Computed values

| Crystal | Symmetry | System | Functional | Remark | Surface energy [J/m²] |
|---|---|---|---|---|---|
| (100) Ir$_3$Rh surface | I4/mmm | 5.7 Å thick layer | DFT (PBE) | doubtful: it includes the strain energy of another functional's geometry | 2.82 |